| compound | symmetry | case | theory | calculated bandgap [eV] | experiment |
|---|---|---|---|---|---|
| CsCl-type AgLi | Pm-3m | - | PBE+D3(BJ) | 0.0 | - |
| LuAP | R32 | - | DFT (PBE) | 4.4 | - |
| lead bromide | Pnma | two-dimensional crystal, 1 layer | HSE06@PBE | 3.6 | - |
| (110)-oriented molybdenum surface | - | 20.1 Å film | DFT (PBE) | 0.0 | bulk Mo (Im-3m): band gap = 0 eV (a metal, no gap) |